Within hybrid DFT (HSE06), Ba2CoRhN2 (P-3m1) is found to have a theoretical band gap of 1.45 eV.

Within r²SCAN+U, FeTiF8 (C2/m) is found to have a net magnetic moment of 0.00 μB per atom.